Computed values

orthorhombic nickel monosilicide in Pnma, vanadium-on-Ni substitution / DFT (PBEsol) (remark: not checked against measurements) / lowest eigenvalue of the elastic dipole tensor (positive for lattice expansion) 3.4 eV / P_2, elastic dipole tensor eigenvalue with P_1 ≤ P_2 ≤ P_3 (positive for expansion) 5.1 eV / highest principal component of the elastic dipole tensor, P_max (positive for expansion of the host) 7.9 eV
wurtzite aluminum nitride, V_Al-Zr_Al, ground-state configuration along the migration path / DFT (r2SCAN) (remark: a rival form or path lies close; not checked against measurements) / minimum eigenvalue of the elastic dipole tensor P(q = -2), electron chemical potential at the VBM (positive for a defect that expands the host) -11.6 eV / intermediate principal component of the defect elastic dipole in charge state -2, Fermi energy at the valence-band maximum, positive for a defect that expands the host 28.0 eV / P_1 in the -2 charge state for E_F = E_v (elastic dipole principal values ordered P_1 ≥ P_2 ≥ P_3, positive for dilatation of the crystal) 30.6 eV